First-principles data

formula, symmetry, system, method, remark, result
zircon-type ZrSiO4 (110) surface, -, 7.0-Å-thick slab, DFT (LDA), -, mean nearest-neighbour (NN) spacing 1.716 angstrom; height difference between the highest and lowest nuclei in the film 6.502 angstrom; minimum nearest-neighbour distance 1.625 angstrom
WNi (110) surface, P4/mmm, 7.5-Å-thick slab, DFT-PBEsol, -, mean nearest-neighbour (NN) spacing 2.523 angstrom; height difference between the highest and lowest nuclei in the film 5.498 angstrom; minimum nearest-neighbour distance 2.483 angstrom
WMo2Ni2 (100) surface, C2/m, 4.0-Å-thick slab, DFT-PBE, -, mean nearest-neighbour (NN) spacing 2.565 angstrom; height difference between the highest and lowest nuclei in the film 2.322 angstrom; minimum nearest-neighbour distance 2.556 angstrom
Fe2PtNi9 (0001) surface, P-3m1, 12.4-Å-thick slab, DFT-PBE, -, mean nearest-neighbour (NN) spacing 2.499 angstrom; height difference between the highest and lowest nuclei in the film 10.32 angstrom; minimum nearest-neighbour distance 2.472 angstrom
Pd4Ni2Si3, Amm2, "(010) surface, 5.3 Å film", DFT-PBEsol, -, mean nearest-neighbour (NN) spacing 2.322 angstrom; height difference between the highest and lowest nuclei in the film 4.124 angstrom; minimum nearest-neighbour distance 2.265 angstrom
CeAgZnAs2 (11-20) surface, P3m1, 6.5-Å-thick slab, DFT-PBE, -, mean nearest-neighbour (NN) spacing 2.619 angstrom; height difference between the highest and lowest nuclei in the film 4.724 angstrom; minimum nearest-neighbour distance 2.503 angstrom
γ-TiAl, P4/mmm, "(110) surface, 11.9 Å film", DFT-PBEsol, -, mean nearest-neighbour (NN) spacing 2.770 angstrom; height difference between the highest and lowest nuclei in the film 9.834 angstrom; minimum nearest-neighbour distance 2.759 angstrom
γ-Y2Si2O7, P21/c, "(010) surface, 5.4 Å film", DFT-r2SCAN, -, mean nearest-neighbour (NN) spacing 1.729 angstrom; height difference between the highest and lowest nuclei in the film 4.176 angstrom; minimum nearest-neighbour distance 1.615 angstrom
PtS (101) surface, P42/mmc, 12.1-Å-thick slab, DFT-r2SCAN, -, mean nearest-neighbour (NN) spacing 2.283 angstrom; height difference between the highest and lowest nuclei in the film 10.45 angstrom; minimum nearest-neighbour distance 2.227 angstrom
Pt3Ni4 (100) surface, C2/m, 5.3-Å-thick slab, DFT-PBE, -, mean nearest-neighbour (NN) spacing 2.513 angstrom; height difference between the highest and lowest nuclei in the film 4.574 angstrom; minimum nearest-neighbour distance 2.440 angstrom
Si2CGe, R3m, "(11-20) surface, 6.7 Å film", DFT-PBEsol, "doubtful: the cells may differ in a second way, such as a distortion that only some of them made, so their differences needn't come from the stated change", mean nearest-neighbour (NN) spacing 1.999 angstrom
MgCdSe2 (10-10) surface, P63mc, 3.7-Å-thick slab, DFT-PBE, -, mean nearest-neighbour (NN) spacing 2.538 angstrom; height difference between the highest and lowest nuclei in the film 2.748 angstrom; minimum nearest-neighbour distance 2.519 angstrom